Computed values

| formula | space group | system | theory | remark | result | experiment |
|---|---|---|---|---|---|---|
| Ge2Si | P-3m1 | As substitutional on Si (next to 3 Ge and 1 Si), 1 in 12 | r2SCAN | - | a-axis lattice constant 3.967 Å; c 19.33 Å; ⟨dNN⟩ (dopant site, 4-fold coordination) 2.495 Å; ΔV_atom/V_atom 0.677 % | - |
| Sc3SiTe2 | C2/m | Se substitutional on Te (site 2 of 3), 1 in 12 | r2SCAN | - | a-axis lattice constant 7.010 Å; lattice parameter b 12.12 Å; c 7.078 Å; ⟨dNN⟩ (dopant site, 6-fold coordination) 2.900 Å; ΔV_atom/V_atom -1.106 % | - |
| SnZrNb2S8 | P3m1 | Cu substituting for Sn, 1 in 4 | r2SCAN+D3(BJ) | - | a-axis lattice constant 3.504 Å; c 23.33 Å; ⟨dNN⟩ (dopant site, 6-fold coordination) 2.405 Å; ΔV_atom/V_atom -1.863 % | - |
| HfPdZn4 | P6/mmm | - | r2SCAN | - | a-axis lattice constant 4.278 Å; c 5.742 Å | - |
| Sr4BiTe2Br | I4/mmm | Se substitutional on Br, 1 in 4 | r2SCAN | - | a-axis lattice constant 6.672 Å; c 13.39 Å; ⟨dNN⟩ (dopant site, 6-fold coordination) 3.209 Å; ΔV_atom/V_atom -0.785 % | - |
| Cd2Hg2SeTe3 | Pmm2 | - | HSE06 | - | a-axis lattice constant 4.579 Å; lattice parameter b 9.149 Å; c 6.446 Å | - |
| TiSnTe4 | I-4 | Al substitutional on Sn, 1 in 5 | r2SCAN | - | a-axis lattice constant 6.242 Å; c 11.41 Å; ⟨dNN⟩ (dopant site, 4-fold coordination) 2.639 Å; ΔV_atom/V_atom -1.909 % | - |
| MgTiFe4 | F-43m | Zr substitutional on Ti, 1 in 4 | r2SCAN | doubtful | a-axis lattice constant 6.926 Å; ⟨dNN⟩ (dopant site, 16-fold coordination) 2.928 Å; ΔV_atom/V_atom 1.653 % | - |
| HfV6Ga6 | Immm | - | r2SCAN | - | a-axis lattice constant 5.100 Å; lattice parameter b 8.782 Å; c 8.868 Å | - |
| CsBiNb2O7 | Pmc2_1 | N substitutional on O (site 4 of 4), 1 in 28 | r2SCAN | - | a-axis lattice constant 11.54 Å; lattice parameter b 5.432 Å; c 5.511 Å; ⟨dNN⟩ (dopant site, 2-fold coordination) 2.094 Å; ΔV_atom/V_atom 0.537 % | - |
| scheelite-type SrMoO4 | I4_1/a | Sc substitutional on Sr, 1 in 4 | r2SCAN | - | a-axis lattice constant 5.265 Å; c 11.57 Å; ⟨dNN⟩ (dopant site, 8-fold coordination) 2.317 Å; ΔV_atom/V_atom -8.586 % | - |
| Cu2ZnSnS4 | I-42m | Ta substituting for Sn, 1 in 4 | r2SCAN | - | a-axis lattice constant 5.420 Å; c 10.73 Å; ⟨dNN⟩ (dopant site, 4-fold coordination) 2.338 Å; ΔV_atom/V_atom -0.552 % | - |
| A15 V3Pt | - | Cu substitutional on Pt, 1 in 8 | r2SCAN | - | a-axis lattice constant 4.771 Å; ⟨dNN⟩ (dopant site, 12-fold coordination) 2.635 Å; ΔV_atom/V_atom -0.765 % | - |
| ZnGa2S4 | Cm | - | rev-vdW-DF2 | - | a-axis lattice constant 6.394 Å; lattice parameter b 3.698 Å; c 12.15 Å; ρ 3.911 g/cc; mean nearest-neighbor separation 2.322 Å; average distance between S and its 3 nearest neighbours 2.374 Å | ZnGa2S4 (defect chalcopyrite (uncertain)): density = 3.8 g/cm³ |
| KNb3O8 | P2_1/m | Zr substitutional on Nb (4-fold site), 1 in 12 | r2SCAN | - | a-axis lattice constant 3.821 Å; lattice parameter b 8.949 Å; c 10.86 Å; ⟨dNN⟩ (dopant site, 4-fold coordination) 2.006 Å; ΔV_atom/V_atom 0.717 % | - |
| Tl2TaSBr5 | I4mm | - | r2SCAN | - | a-axis lattice constant 7.230 Å; c 10.67 Å; ρ 6.083 g/cc; mean nearest-neighbor separation 2.737 Å; average distance between Tl and its 12 nearest neighbours 3.670 Å | - |
| M-type LuTaO4 | C2/c | P substitutional on O (4-fold site), 12.5% P | r2SCAN | - | a-axis lattice constant 6.935 Å; lattice parameter b 10.88 Å; c 5.241 Å; average nearest-neighbor distance at the doped site 2.211 Å; ΔV_atom/V_atom 7.215 % | - |
| Ca5Pb3 | P6_3/mcm | In substitutional on Pb, 1 in 12 | r2SCAN | - | a-axis lattice constant 9.427 Å; c 6.883 Å; ⟨dNN⟩ (dopant site, 11-fold coordination) 3.494 Å; ΔV_atom/V_atom 0.020 % | - |
| TiFeSi | P-62m | V substituting for Ti, 1 in 9 | PBEsol | - | a-axis lattice constant 6.329 Å; c 3.253 Å; ⟨dNN⟩ (dopant site, 11-fold coordination) 2.639 Å; ΔV_atom/V_atom -0.735 % | - |
| ScAg5 | P4/mmm | Cd substitutional on Ag (next to 10 Ag), 1 in 20 | r2SCAN | - | a-axis lattice constant 3.451 Å; c 9.178 Å; ⟨dNN⟩ (dopant site, 10-fold coordination) 2.908 Å; ΔV_atom/V_atom 0.569 % | - |
| K3B6O10Cl | R3m | Cs substitutional on K, 1 in 9 | HSE06 | - | a-axis lattice constant 10.09 Å; c 9.065 Å; ⟨dNN⟩ (dopant site, 6-fold coordination) 2.996 Å; ΔV_atom/V_atom 1.630 % | - |
| Ga3TeSeS | - | Al substitutional on Ga (next to 1 Ga, 1 S and 2 Te) in a sheet, 16.7% Al | HSE06 | - | a-axis lattice constant 3.832 Å; lattice parameter b 19.78 Å; thickness between the outermost atoms 5.001 Å; ⟨dNN⟩ (dopant site, 4-fold coordination) 2.497 Å; areal strain based on area per atom -0.112 % | - |
| SrAgVO4 | P2_1/m | Pb substitutional on Ag, 1 in 4 | PBEsol | - | a-axis lattice constant 5.695 Å; lattice parameter b 5.834 Å; c 7.086 Å; ⟨dNN⟩ (dopant site, 4-fold coordination) 2.449 Å; ΔV_atom/V_atom 0.172 % | - |
| Ba2Lu2O5 | Ima2 | N substitutional on O (site 1 of 3), 1 in 20 | HSE06 | - | a-axis lattice constant 16.59 Å; lattice parameter b 6.320 Å; c 6.153 Å; ⟨dNN⟩ (dopant site, 2-fold coordination) 2.217 Å; ΔV_atom/V_atom 0.331 % | - |
| InGa3N3As | Cm | - | r2SCAN | - | a-axis lattice constant 12.72 Å; lattice parameter b 3.511 Å; c 5.995 Å; ρ 6.109 g/cc; mean nearest-neighbor separation 2.058 Å; lattice parameter β (conventional cell) 116.4 deg | - |
| RuRhCo | I4mm | - | PBEsol | - | a-axis lattice constant 2.620 Å; c 10.82 Å; ρ 11.76 g/cc; mean nearest-neighbor separation 2.539 Å; minimum distance between any two atoms 2.517 Å | - |
| NbS3-I | P-1 | Mo substituting for Nb (site 1 of 2), 1 in 8 | r2SCAN+D3(BJ) | - | a-axis lattice constant 4.954 Å; lattice parameter b 6.726 Å; c 9.094 Å; ⟨dNN⟩ (dopant site, 8-fold coordination) 2.507 Å; ΔV_atom/V_atom -1.253 % | - |
| ZnAl4GeN6 | Cm | C substituting for N (site 4 of 4), 1 in 18 | HSE06 | - | a-axis lattice constant 5.454 Å; lattice parameter b 9.446 Å; c 5.040 Å; ⟨dNN⟩ (dopant site, 4-fold coordination) 2.001 Å; ΔV_atom/V_atom 0.894 % | - |
| HfFeAl5 | P4/mmm | Mo substitutional on Fe, 1 in 4 | r2SCAN | - | a-axis lattice constant 4.138 Å; c 6.669 Å; ⟨dNN⟩ (dopant site, 8-fold coordination) 2.516 Å; ΔV_atom/V_atom 2.835 % | - |
| Rb2RhCo2S4 | Fmmm | Pd substitutional on Co, 1 in 8 | HSE06 | - | a-axis lattice constant 5.874 Å; lattice parameter b 10.16 Å; c 14.28 Å; ⟨dNN⟩ (dopant site, 4-fold coordination) 2.344 Å; ΔV_atom/V_atom 1.078 % | - |
| TiGeO4 | I-4m2 | - | r2SCAN | - | a-axis lattice constant 3.708 Å; c 9.628 Å; ρ 4.627 g/cc; mean nearest-neighbor separation 1.897 Å; minimum distance between any two atoms 1.889 Å | - |
| Na3NiF6 | P21/c | O substituting for F (site 2 of 3), 1 in 24 | HSE06 | doubtful: the cells may differ in a second way, such as a distortion that only some of them made, so their differences needn't come from the stated change | a-axis lattice constant 5.427 Å; lattice parameter b 5.665 Å; c 9.717 Å; average nearest-neighbor distance at the doped site 1.735 Å | - |